hexagonal Y3Ir2RhZn3 in P-62m, no. 189, substitutional Pd on the Ir site (Pd_Ir), dopant: Pd, 25%
functional: r2SCAN
density of states within about 0.4 eV of the Fermi level: 0.509 states/eV per atom

monoclinic TiMnO4 in P21/c, no. 14, neutral Ti antisite on the Mn site (Ti_Mn), 36-atom supercell
functional: BEEF-vdW
calculated widest gap near the Fermi level: 0.777 eV
calculated gap between filled and empty levels: 0.777 eV

monoclinic IrRhAl6 in C2/m, no. 12
functional: PET-MAD-S 1.6 (machine-learned potential)
bulk modulus: 136 GPa

monoclinic Sc2PdZn5 in P21/m, no. 11, substitutional Y on the Sc site (Y_Sc) (10-fold site), 1-in-8 replacement
functional: r2SCAN
substitution energy: 0.09 eV

tetragonal ScAl2Si (100) surface in I-4m2, no. 119, 5.8 Å thick film
functional: r2SCAN
calculated band gap: 0.00 eV

CaSc4Se5 in C2/m, Hf substituting for Sc (site 1 of 2), 1 in 12
functional: r²SCAN+SOC
density of states within about 0.4 eV of the Fermi level: 0.466 states/eV per atom

orthorhombic KAu2PSe4 in I222, no. 23, substitutional Ge on the P site (Ge_P), 1-in-4 replacement
functional: HSE06
remark: doubtful: it includes the strain energy of another functional's geometry
substitution energy: 0.20 eV

orthorhombic RuWO5 in Pmma, no. 51, neutral O vacancy (V_O) (next to 2 Ru and 1 W), 28 atoms per supercell, pure elements as reference
functional: revTPSS
remark: doubtful: it includes the strain energy of another functional's geometry
formation energy: 3.17 eV

Rh5Ni2 in I4/mmm, neutral Rh vacancy (site 2 of 3), 35-atom cell, Rh-rich
functional: PET-OMat-S (machine-learned potential)
formation energy: 1.62 eV

orthorhombic Zn2Cd2STe3 in Cmm2, no. 35
functional: PBEsol
energy of mixing from Cd4STe3 and Zn4STe3 in the P-43m structure: 10.43 meV/atom

hexagonal LiO in P63/mmc, no. 194, substitutional Pb on the Li site (Pb_Li) (site 1 of 2), 1-in-36 replacement
functional: WC
remark: doubtful: it includes the strain energy of another functional's geometry
substitution energy: 5.09 eV

ScRhTe in F-43m, Pt substituting for Rh, 1 in 8
functional: PET-OMat-S+D3(BJ) (machine-learned potential)
substitution energy: 0.40 eV

monoclinic TiPt3SSe7 in Cm, no. 8
functional: HSE06+D3(BJ)
calculated widest gap near the Fermi level: 0.315 eV
calculated gap between filled and empty levels: 0.315 eV

IrPt3Sb8 in R-3
functional: N12
remark: doubtful
density of states within about 0.4 eV of the Fermi level: 0.394 states/eV per atom

monoclinic La4Te2SeS in P2/m, no. 10, substitutional P on the Se site (P_Se), 1-in-4 replacement
functional: r²SCAN+D3(BJ)
remark: doubtful: the average over energy may be far from the value at the Fermi level itself, and can even change the other way
density of states within about 0.4 eV of the Fermi level: 0.465 states/eV per atom

MgCdS2, (010) slab, thickness of about 13 Å, with substitution of the outermost Mg by Zn
functional: HSE06
calculated band gap: 1.20 eV